DFT results

r2SCAN meta-GGA predicts that the (11-26) CuPt-ordered GaAs0.5P0.5 surface has a surface energy per unit area of 0.96 J/m^2.
r2SCAN meta-GGA gives the (10-11) Ce3Rh4 surface (R-3, No. 148) a surface energy per unit area of 1.18 J/m^2.
r2SCAN+rVV10 gives the (110) ordered Mg0.25Cd0.75Se surface (P-43m, No. 215) a surface energy per unit area of 0.52 J/m^2.
r2SCAN meta-GGA predicts that the (100) BeMgP4Si2 surface (I-4, No. 82) has a surface energy per unit area of 0.96 J/m^2.
r2SCAN+rVV10 predicts that the (331) surface of HfZrTc2 (Fm-3m) has a surface energy per unit area of 2.90 J/m^2.
DFT-LDA gives the (331) surface of Heusler ScPd2Al (Fm-3m) a surface energy per unit area of 1.72 J/m^2.
r2SCAN+rVV10 predicts that the (013) HgSe4Tb6 surface (Cmcm, No. 63) has a surface energy per unit area of 1.08 J/m^2.
r2SCAN meta-GGA predicts that the (31-2) CdCuGaSe3 surface (Cm, No. 8) has a surface energy per unit area of 0.43 J/m^2.
r2SCAN+U gives the (02-1) Ba8Ca8CrF56Mo7 surface (P1, No. 1) (remark: perhaps lowered by a distortion) a surface energy per unit area of 0.52 J/m^2.
r2SCAN meta-GGA gives the (001) Mg4O16SnTi5 surface (Cm, No. 8) (remark: may be polar) a surface energy per unit area of 1.12 J/m^2.
r2SCAN+rVV10 predicts that the (101) Ba3Bi2Pd surface (Pnma, No. 62) has a surface energy per unit area of 0.51 J/m^2.
r2SCAN meta-GGA predicts that the (100) ordered CuIn0.875Al0.125SeS surface (C2, No. 5) has a surface energy per unit area of 0.46 J/m^2.
r2SCAN meta-GGA predicts that the (001) ordered Ba0.0625Sr0.25Ca0.6875O surface (I4/mmm, No. 139) has a surface energy per unit area of 1.46 J/m^2.
Experiment gives GaP (F-43m) a surface energy of 1.5 J/m² (single crystal, (110) face, indentation bend fracture). r2SCAN+rVV10 gives the (320) zinc-blende gallium phosphide surface (F-43m, No. 216) (remark: may be polar) a surface energy per unit area of 1.38 J/m^2.
r2SCAN meta-GGA predicts that the (11-1) CrN12Ta11 surface (C2, No. 5) has a surface energy per unit area of 2.60 J/m^2.
r2SCAN+rVV10 predicts that the (010) facet of gadolinium niobate (GdNbO4) (C2/c, No. 15) has a surface energy per unit area of 0.99 J/m^2.
r2SCAN meta-GGA gives the (100) surface of Ba3MoN4 (Pbca) a surface energy per unit area of 0.60 J/m^2.
r2SCAN meta-GGA gives the (10-17) AlZn surface (R-3m, No. 166) a surface energy per unit area of 0.79 J/m^2.
r2SCAN meta-GGA gives the (113) PPt5Sn surface (P4/mmm, No. 123) a surface energy per unit area of 1.19 J/m^2.
r2SCAN+rVV10 gives the (110) surface of orthorhombic InS (Pnnm) a surface energy per unit area of 0.66 J/m^2.
r2SCAN meta-GGA gives the (11-2) InO9V3 surface (C2/c, No. 15) (remark: perhaps lowered by a distortion) a surface energy per unit area of 0.75 J/m^2.
r2SCAN meta-GGA predicts that the (0001) BaLi2MgO8P2 surface (P-3, No. 147) (remark: may be polar) has a surface energy per unit area of 2.27 J/m^2.
r2SCAN meta-GGA predicts that the (121) AsLiNiO4 surface (Imma, No. 74) has a surface energy per unit area of 1.19 J/m^2.
r2SCAN meta-GGA predicts that the (20-1) surface of La3Pt4In7 (C2/m) has a surface energy per unit area of 0.98 J/m^2.